{"formula": "RbBrF", "sg": "I4/mmm", "xc": "PET-MAD-S 1.6+D3(BJ) (machine-learned potential)", "bulk modulus [GPa]": 24}